When the neutral v_Sr defect in tetragonal NiSiSr (space group P4/nmm, #129) (24-atom simulation cell) is calculated with PBEsol, the density of states within about 0.4 eV of the Fermi level is 0.723 states/eV per atom.
When the neutral v_Pd defect (3-fold site) in orthorhombic Pd₄Sb₄Sr₃ (space group Immm, #71) (33-atom simulation cell, with respect to the elemental phases) is calculated with HSE06 (remark: doubtful: it includes the strain energy of another functional's geometry), the defect formation energy is 1.41 eV.